O adsorbed on monolayer Pt on Ru(0001) after exposure to 1000 L of O2 at 250 K / kinetic Monte Carlo on BEEF-vdW (VASP) / coverage of adsorbed oxygen 0.00 ML
arsenic migration along the Si⁰–Si³⁺–O pathway in model A of the interface between (111) silicon and SiO2 (entry 13, with Si–Si bond length 2.34 Å and Si–O–Si bond angle 133°) under an applied strain of -7.8% / PET-MAD (a learned potential) / formation energy with respect to the atom in crystalline silicon 2.73 eV / ΔE of the hop 2.67 eV
Ru (10-11) GB with O at both interstitial site 2 and the large-volume substitutional site / PET-MAD (a learned potential) / segregation energy per point defect -1.65 eV / GB energy -3.62 J/m² / excess volume 1.54 Å
P substituting for Si in plane 2 (site 4, 4 Si neighbors) at the a-Pt0.50Si0.50/Si interface, sample 2 / a tunnelling model on r2SCAN (VASP, unrelaxed) / log10 of the specific contact resistance in Ω cm² -9.29
(10-12) grain boundary in Ru with C at interstitial site 1 and a vacancy at the expanded site, in a 2-fold supercell / DFT-r2SCAN / segregation energy per point defect -0.702 eV / GB energy 1.66 J/m² / excess volume 0.588 Å / resistance-area product 0.6714 fΩ m²
2× supercell of a Σ27(115) Cu GB with S_i in cavity 1 and S_Cu at the large-volume site / DFT-r2SCAN / segregation energy per point defect -0.908 eV / GB energy -0.0716 J/m² / excess volume 1.36 Å / resistance-area product 1.168 fΩ m²
the insertion of Al(CH3) into H3Si-SiH3 / ωB97M-V (PySCF) / insertion barrier height 89.86 kJ mol⁻¹ / reaction energy ΔE -100.18 kJ mol⁻¹ / singlet–triplet separation of the inserting reagent 222.65 kJ mol⁻¹
Cu Σ5(210) GB with interstitial Si (site 1) and substitutional Si (compressed site) / r2SCAN (our DFT code, relaxing) / segregation energy per point defect -0.19 eV / GB energy 0.577 J/m² / excess volume 1.85 Å / resistance-area product 0.8676 fΩ m²
As for Si in the film (site 8, with 7 Ti and 1 Si as neighbours) at a contact of amorphous Ti0.50Si0.50 on Si, sample 1 / a tunnelling model on r2SCAN (VASP, relaxed) / log10 of the specific contact resistance in Ω cm² -9.33
Si hop via Si³⁺-O-Si⁴⁺ in model B of the SiO2/Si(001) interface (across 1, Si-O-Si bond angle 123°) under a strain of -3.0% / PET-MAD (a learned potential) / ΔE of the hop -0.00977 eV / diffusion barrier 0.833 eV
Al_Si in the film at the a-Ti0.50(Si,Ge)0.50/Si0.5Ge0.5 interface (sample 17, site 3, neighbors: 3 Ti, 1 Ge, 2 Si) / r2SCAN (VASP, unrelaxed) / E_seg (bulk → site) -0.654 eV / ΔSBH for electrons 0.089 eV
interstitial phosphorus occupying a film void with 1 Ti, 3 Ge and 3 Si neighbours (site 1) in wide model 3 of the amorphous Ti0.50(Si,Ge)0.50-on-Si0.5Ge0.5 contact / r2SCAN (VASP, unrelaxed) / E_seg (bulk → site) 1.82 eV / ΔSBH for electrons -0.058 eV
O2 on the oxygen-precovered (0001) surface of zirconium (1/2 monolayer O) / r2SCAN (VASP) / Ea for O2 dissociation 0.00 eV / dissociative chemisorption energy ΔE_diss of O2 -11.4 eV / φ of the starting surface before O2 is added 4.07 eV
(11-23) ruthenium grain boundary containing an interstitial sulfur impurity in cavity 3 / PET-MAD (a learned potential) / segregation energy per point defect -1.81 eV / GB energy 0.576 J/m² / excess volume 0.579 Å
atomic oxygen on the Mo monolayer supported on Pt(111) at a strain of +3% / BEEF-vdW (VASP) / adsorption energy of atomic oxygen at 1/4 monolayer coverage -4.31 eV / differential O adsorption energy from 1/4 to 1/2 ML -4.27 eV / work function shift at 1/4 ML coverage -0.18 eV / perpendicular O vibrational frequency at 1/4 ML 464 1/cm
S-doped a-Ti0.50(Si,Ge)0.50/Si0.5Ge0.5 contact (wide-cell sample 1, dopant on Ge site 4 in plane 2, with 2 Ge and 2 Si neighbors) / r2SCAN (VASP, relaxed) / E_seg (bulk → site) -1.99 eV / ΔSBH for electrons -0.224 eV / excess volume introduced by the dopant 2.82 Å³
boron diffusion via O-Si⁴⁺-O around site 102 (Si-O-Si bond angles of 141° and 162°) in amorphous SiO2 in the presence of an O vacancy / DFT-HSE06 / ΔE of the hop -0.447 eV / diffusion barrier 2.17 eV
O on Be(0001) / HSE06 (our DFT code) (remark: may be unconverged) / work function shift at 1/4 ML coverage 0.46 eV
Mo Σ13(510) GB (×2 cell) + S_i (site 1) + O_i (site 2) / PET-MAD (a learned potential) / segregation energy per point defect -2.50 eV / excess volume 0.490 Å
Σ3(112) grain boundary in Ir with S at interstitial site 1 / r2SCAN (VASP, on a learned potential's structure, coarse mesh) / segregation energy per point defect -0.856 eV
O2 on the Re(0001) surface strained by -4.5% with 3/4 monolayer of preadsorbed oxygen / BEEF-vdW (Quantum ESPRESSO) / Ea for O2 dissociation 0.49 eV / dissociative chemisorption energy ΔE_diss of O2 -5.69 eV
O/Ir(111) at -1.3% strain / BEEF-vdW (VASP) / adsorption energy of atomic oxygen at 1/4 monolayer coverage -1.39 eV / differential O adsorption energy from 1/4 to 1/2 ML -1.07 eV / oxygen adsorption energy for the coverage step from 1/2 to 1 ML -0.0664 eV / work function shift at 1/4 ML coverage 0.56 eV / perpendicular O vibrational frequency at 1/4 ML 476 1/cm
Be hopping along Si³⁺-Si³⁺-O at a Si(001)/SiO2 interface, model B (entry 1: Si-Si 2.26 Å, Si-O-Si 123°) at +1.4% strain / PET-MAD (a learned potential) / ΔE of the hop 0.157 eV / diffusion barrier 0.94 eV
oxygen on a monolayer of Mg on Au on Mg(0001) / PET-MAD (a learned potential) / adsorption energy of atomic oxygen at 1/4 monolayer coverage -5.48 eV / differential O adsorption energy from 1/4 to 1/2 ML -5.66 eV / oxygen adsorption energy for the coverage step from 1/2 to 1 ML -5.54 eV / perpendicular O vibrational frequency at 1/4 ML 289 1/cm